Calculated properties

Compound & Case & Functional & Remark & Initial-state O 1s binding-energy shift (relative to its element's mean in the defect-free film) [eV] & Initial-state O 1s binding-energy shift (relative to the same atom without the defect) [eV] \\
\hline
amorphous multicomponent oxide with In, Ga and Zn cations in a mole ratio of 1:3:6 & O atom (bonded to 2 Ga and 1 Zn; 3.40 Å from the defect) at an O vacancy holding one H (charge -1; as H on metal; the missing O was bonded to 1 Ga and 3 Zn; nearest metals Zn at 1.4 Å, Zn at 1.4 Å, Zn at 1.6 Å, Zn at 3.4 Å and Zn at 3.4 Å) & r²SCAN & not checked against measurements; a learned potential made the glass; metals trap two of the electrons, and in HSE06 such forms are almost never as stable as charge +1; without the cell's charged background, about 0.2 eV higher per unit of positive charge; with the core hole its sign may differ & -0.44 & -0.09 \\
amorphous multicomponent oxide with In, Ga and Zn cations in a mole ratio of 1:1:2 & O atom (bonded to 2 In, 1 Ga and 1 Zn; 2.79 Å from the defect) at an O vacancy (charge 0; the missing O was bonded to 1 In, 1 Ga and 2 Zn; nearest metals Zn at 1.6 Å, In at 1.9 Å, Zn at 2.3 Å, Ga at 2.5 Å and Zn at 3.2 Å) & r²SCAN & not checked against measurements; a learned potential made the glass; it may ionize in a larger cell; includes a lasting rearrangement of the glass; with the core hole its sign may differ & -0.37 & -0.04 \\